Simulation summary

When RbBi2 (Fd-3m) is measured, a = 9.601 Å (C15 Cu2Mg type). We ran r²SCAN on C15 RbBi$_2$ and found that its lattice parameter a is 9.643 Å, its ρ is 7.459 g/cm^3 and its average nearest-neighbor distance is 3.605 Å.
When triclinic CuFeV$_4$O$_{12}$ (P$\bar{1}$) ([100] axis strained uniaxially by -1%) is calculated with LDA, the lattice parameter a is 4.977 Å, the unit cell dimension b is 6.609 Å, the c-axis lattice parameter is 7.006 Å, the ρ is 4.088 g/cm^3, the average nearest-neighbor distance is 1.721 Å and the minimum first-shell distance around O is 1.644 Å.
We ran PBE+U on orthorhombic EuMnGaAl$_2$ (Pnma) and found that its lattice parameter a is 8.407 Å, its unit cell dimension b is 4.185 Å and its c-axis lattice parameter is 11.25 Å.
Experiment gives InTe (I4/mcm) at ambient pressure a density of 6.29 g/cm³ (298 K). Experiment gives InTe (NaCl type, Fm-3m) a = 6.154 Å (metastable, retained from high pressure, X-ray powder diffraction). When rock-salt indium monotelluride (at a pressure of 1 GPa) is calculated with GGA-PBE, the lattice parameter a is 6.237 Å, the ρ is 6.636 g/cm^3, the average nearest-neighbor distance is 3.119 Å, the minimum first-shell distance around In is 3.119 Å, the maximum distance from In to its first-shell neighbors is 3.119 Å and the ΔV/V is -2.354 %.
We ran r²SCAN on tetragonal Y$_2$Zr$_2$O$_5$Se$_2$ (I4/mmm) (at a pressure of 4 GPa) and found that its lattice parameter a is 3.922 Å, its c-axis lattice parameter is 24.22 Å, its ρ is 5.333 g/cm^3, its average nearest-neighbor distance is 2.262 Å and its ⟨d⟩ from the Zr site to its 5 NNs is 2.031 Å.
We ran GGA-PBE on tetragonal Ba$_3$Mg$_2$Bi$_3$ (P$\bar{4}$m2) (at a pressure of 1.5 GPa) and found that its lattice parameter a is 4.888 Å, its c-axis lattice parameter is 12.56 Å, its ρ is 6.016 g/cm^3, its average nearest-neighbor distance is 3.443 Å, its minimum first-shell distance around Ba is 3.316 Å and its maximum distance from Ba to its first-shell neighbors is 3.687 Å.
We ran GGA-PBEsol on tetragonal PbZrO$_2$Se (P4/mmm) (at a pressure of 7.5 GPa) and found that its lattice parameter a is 4.080 Å, its c-axis lattice parameter is 5.242 Å, its ρ is 7.792 g/cm^3, its average nearest-neighbor distance is 2.325 Å, its minimum first-shell distance around O is 2.040 Å and its maximum distance from O to its first-shell neighbors is 2.040 Å.
Experimentally, unstrained Rb3As (Na3As type, P63/mmc) has a = 6.057, c = 10.73 Å. We ran GGA-PBE on Na3As-type rubidium arsenide (biaxial ε$_∥$ = -2%, (0001) plane) and found that its lattice parameter a is 6.050 Å, its c-axis lattice parameter is 10.97 Å, its ρ is 3.164 g/cm^3, its average nearest-neighbor distance is 3.555 Å, its minimum first-shell distance around Rb is 3.493 Å and its maximum distance from Rb to its first-shell neighbors is 3.961 Å.
When tetragonal CoCuAl$_2$ (P4/mmm) ([001] axis strained uniaxially by -1.5%) is calculated with GGA-PBE, the lattice parameter a is 2.902 Å, the c-axis lattice parameter is 5.918 Å, the ρ is 5.880 g/cm^3, the average nearest-neighbor distance is 2.503 Å, the minimum first-shell distance around Al is 2.476 Å and the maximum distance from Al to its first-shell neighbors is 3.146 Å.
We ran GGA-PBEsol on tetragonal ScGe$_2$NbO$_8$ (I$\bar{4}$) ([001] axis strained uniaxially by -1%) and found that its lattice parameter a is 4.803 Å, its c-axis lattice parameter is 10.31 Å, its ρ is 5.742 g/cm^3, its average nearest-neighbor distance is 1.831 Å, its minimum first-shell distance around Nb is 2.031 Å and its maximum distance from Nb to its first-shell neighbors is 2.181 Å.
We ran GGA-PBE on orthorhombic MnRu$_3$Si$_3$ (Pnma) and found that its lattice parameter a is 5.250 Å, its unit cell dimension b is 4.025 Å and its c-axis lattice parameter is 16.77 Å.
When hexagonal Ga$_3$N$_2$P (P6$_3$mc) (at a pressure of 1.5 GPa) is calculated with GGA-PBEsol, the lattice parameter a is 3.370 Å, the c-axis lattice parameter is 16.87 Å, the ρ is 5.366 g/cm^3, the average nearest-neighbor distance is 2.007 Å, the minimum first-shell distance around P is 2.219 Å and the maximum distance from P to its first-shell neighbors is 2.344 Å.
Experimentally, SnO2 (P42/mnm) has a = 4.75, c = 3.19 Å (rutile type) and a density of 6.95 g/cm³ (298 K). We ran LDA on rutile tin dioxide (P4$_2$/mnm) and found that its lattice parameter a is 4.730 Å, its c-axis lattice parameter is 3.199 Å, its ρ is 6.993 g/cm^3, its average nearest-neighbor distance is 2.047 Å, its minimum first-shell distance around O is 2.047 Å and its maximum distance from O to its first-shell neighbors is 2.059 Å.
We ran PBE+D3(BJ) on MoReS3Se (P3m1) (+1.5% biaxial strain in the (0001) plane) and found that its lattice parameter a is 3.182 Å, its c-axis lattice parameter is 12.20 Å, its ρ is 7.099 g/cm^3, its average nearest-neighbor distance is 2.422 Å, its minimum first-shell distance around Re is 2.367 Å and its maximum distance from Re to its first-shell neighbors is 2.578 Å.
When orthorhombic SbTaCl$_8$ (Cmmm) (at a pressure of 0.5 GPa) is calculated with PBE+D3(BJ), the lattice parameter a is 7.227 Å, the unit cell dimension b is 9.737 Å, the c-axis lattice parameter is 7.459 Å, the ρ is 3.710 g/cm^3, the average nearest-neighbor distance is 2.387 Å and the minimum first-shell distance around Ta is 2.305 Å.
We ran GGA-PBEsol on cubic KLiWCl$_6$ (F$\bar{4}$3m) and found that its lattice parameter a is 9.533 Å, its ρ is 3.393 g/cm^3 and its average nearest-neighbor distance is 2.576 Å.
In experiments on SiC (P63mc), a = 3.08 Å (4H, may contain about 1 at% Al, X-ray diffraction) and the density is 3.2 g/cm³ (4-layer polytype, ceramic, sintered, mixed 4H/6H, powder with 1.69 wt% O). We ran GGA-PBEsol on 4H-silicon carbide and found that its lattice parameter a is 3.076 Å, its c-axis lattice parameter is 10.07 Å, its ρ is 3.227 g/cm^3, its average nearest-neighbor distance is 1.883 Å, its minimum first-shell distance around Si is 1.882 Å and its maximum distance from Si to its first-shell neighbors is 1.893 Å.
When tetragonal Ti$_2$WAl$_9$ (P4/mmm) ([001] axis strained uniaxially by -1.6%) is calculated with GGA-PBEsol, the lattice parameter a is 3.982 Å, the c-axis lattice parameter is 11.51 Å, the ρ is 4.755 g/cm^3, the average nearest-neighbor distance is 2.744 Å, the minimum first-shell distance around Al is 2.718 Å and the maximum distance from Al to its first-shell neighbors is 2.816 Å.
We ran r²SCAN on orthorhombic AlGa$_2$Sb$_3$ (Imm2) (at a pressure of 8 GPa) and found that its lattice parameter a is 4.194 Å, its unit cell dimension b is 12.57 Å, its c-axis lattice parameter is 5.918 Å, its ρ is 5.662 g/cm^3, its average nearest-neighbor distance is 2.560 Å and its ⟨d⟩ from the Sb site to its 4 NNs is 2.565 Å.
When Nb6AlSb (Pm-3) (+1.5% uniaxial strain along [111]) is calculated with GGA-PBE, the lattice parameter a is 5.254 Å, the ρ is 8.089 g/cm^3, the average nearest-neighbor distance is 2.667 Å, the minimum first-shell distance around Sb is 2.948 Å, the maximum distance from Sb to its first-shell neighbors is 2.949 Å and the mean lateral strain ε$_{lat}$ is -0.547 %.
When GeSi2 (P-3m1) (+2% biaxial strain in the (0001) plane) is calculated with GGA-PBEsol, the lattice parameter a is 3.973 Å, the c-axis lattice parameter is 9.447 Å, the ρ is 3.312 g/cm^3, the average nearest-neighbor distance is 2.375 Å, the minimum first-shell distance around Si is 2.352 Å and the maximum distance from Si to its first-shell neighbors is 2.421 Å.
We ran GGA-PBE on tetragonal MoFe$_2$Al (I4/mmm) (biaxial ε$_∥$ = -4.5%, (001) plane) and found that its lattice parameter a is 4.005 Å, its c-axis lattice parameter is 6.167 Å, its ρ is 7.879 g/cm^3, its average nearest-neighbor distance is 2.527 Å, its minimum first-shell distance around Mo is 2.527 Å and its maximum distance from Mo to its first-shell neighbors is 2.527 Å.
We ran GGA-PBEsol on Cu6Ir3Pt (P-6m2) (at 2 GPa) and found that its lattice parameter a is 2.643 Å, its c-axis lattice parameter is 21.17 Å, its ρ is 14.95 g/cm^3, its average nearest-neighbor distance is 2.558 Å, its minimum first-shell distance around Cu is 2.510 Å and its maximum distance from Cu to its first-shell neighbors is 2.643 Å.
We ran GGA-PBE on orthorhombic KSn$_3$P$_3$ (Pnma) and found that its lattice parameter a is 10.36 Å, its unit cell dimension b is 4.006 Å, its c-axis lattice parameter is 19.88 Å, its ρ is 3.931 g/cm^3, its average nearest-neighbor distance is 2.680 Å and its minimum first-shell distance around K is 3.328 Å.